First-principles data

Q: What does r2SCAN+rVV10 give for a single S atom adsorbed on Cu(111)?
A: The d_TS(ad–Cu), shortest, lowest-barrier hop is 2.16 Å, the elevation above the unadsorbed surface's outermost atom at the activated state of the easiest hop is 1.62 Å, the Bader charge at the saddle point of the lowest-barrier hop is -0.65 e and the magnitude of the Hirshfeld atomic spin population N↑ − N↓ of the adatom at the easiest hop's saddle point is 0.00 Bohr magnetons.